Task: estimate the HSE06+D3(BJ) result for Sr2NH (R-3m, #166) (uniaxially strained by +2.4% along [11-20]).
Answer: calculated bandgap energy 2.74 eV